Calculated properties

compound, symmetry, case, functional, remark, result
ordered Hf0.5Zr0.5O2, Pc, "oxygen-site carbon (C(O)), at an O site coordinated by 1 Hf and 2 Zr (mean distance 2.11 Å), magnetic moment 1 μB in charge state +1 and 0 μB in charge state 0, metastable configuration in charge state +1", DD-r²SCAN, "one charge is never the lowest (negative U); the host also self-traps holes; such barriers missed their lab check, and real ones can be far lower", classical capture barrier from the configuration-coordinate curves (hole capture at charge 0) 1.23 eV; Marcus capture barrier (hole capture at charge 0) 1.21 eV
alpha-Al2O3, R-3c, "Hf on Al's site next to interstitial H, net spin 0 μB at charge +2 and 1 μB at charge +1, in a metastable form at charge +2", hybrid DFT (HSE06), "one charge is never the lowest (negative U); the pair isn't bound at some charges; one vibration describes it poorly; such barriers missed their lab check, and real ones can be far lower", classical capture barrier from the configuration-coordinate curves (hole capture at charge +1) 0.05 eV
bixbyite In2O3, Ia-3, "N on O's site next to interstitial H, net spin 1 μB at charge +1 and 0 μB at charge 0, in a metastable form at charge 0", DFT (r2SCAN), "one charge is never the lowest (negative U); the host also self-traps holes; from an extrapolated curve; such barriers missed their lab check, and real ones can be far lower", classical capture barrier from the configuration-coordinate curves (hole capture at charge 0) 0.01 eV
zircon-type HfSiO4, -, "hafnium-site yttrium (Y(Hf)), μ_tot(q = 0) = 1 μB, μ_tot(q = -1) = 0 μB", hybrid DFT (HSE06), "the carrier changes its orbital on the way; depends on the cell's size; from an extrapolated curve; such barriers missed their lab check, and real ones can be far lower", classical capture barrier from the configuration-coordinate curves (hole capture at charge -1) 0.15 eV
beta-Ga2O3, C2/m, "S on O's site next to a vacancy of Ga, on the Ga site with 4 O neighbours at a mean 1.84 Å and the O site with 3 Ga neighbours at a mean 1.91 Å, net spin 1 μB at charge -2 and 0 μB at charge -3", HISS, "one charge is never the lowest (negative U); the host also self-traps holes; from an extrapolated curve; such barriers missed their lab check, and real ones can be far lower", classical capture barrier from the configuration-coordinate curves (hole capture at charge -3) 1.89 eV
BN, F-43m, "Cu on B's site, net spin 3 μB at charge +1 and 2 μB at charge 0", DD-r²SCAN, "such barriers missed their lab check, and real ones can be far lower", classical capture barrier from the configuration-coordinate curves (hole capture at charge 0) 0.30 eV; Marcus capture barrier (hole capture at charge 0) 0.25 eV
zinc blende CdTe, F-43m, "cadmium monovacancy (V(Cd)), μ_tot(q = -1) = 1 μB, μ_tot(q = -2) = 0 μB", DFT (r2SCAN), "one charge is never the lowest (negative U); from an extrapolated curve; such barriers missed their lab check, and real ones can be far lower", classical capture barrier from the configuration-coordinate curves (hole capture at charge -2) 0.32 eV
rutile (TiO2), -, "titanium-site technetium (Tc(Ti)), μ_tot(q = +3) = 0 μB, μ_tot(q = +2) = 1 μB", DFT (r2SCAN), "depends on the cell's size; such barriers missed their lab check, and real ones can be far lower", classical capture barrier from the configuration-coordinate curves (electron capture at charge +3) 0.20 eV; Marcus capture barrier (electron capture at charge +3) 0.20 eV